Simulation summary

Within DFT (r2SCAN), a (0 0 1)-oriented gadolinium vanadate surface (No. 88) (2 O termination above GdV, from the bulk band edges) is found to have an EA of 4.2 eV.
The Nb_Ti defect in defect spinel Zn₂Ti₃O₈ was studied in r2SCAN with HSE06 band edges (remark: further charges may be stable), where its zero-phonon line (ZPL) for hole capture at q = 0 equals 4.04 eV, its relaxation energy for hole capture in charge state 0 equals 0.76 eV, its mean phonon energy E_ph for capture of a hole by the 0 charge state equals 79 meV, its lower-bound Huang-Rhys factor for capture of a hole by the defect with charge 0 equals 9.6, its crossing-point barrier for nonradiative multiphonon hole capture by the center in charge state 0 equals 3.52 eV and its vertical emission energy for radiative hole capture by the 0 state equals 3.27 eV.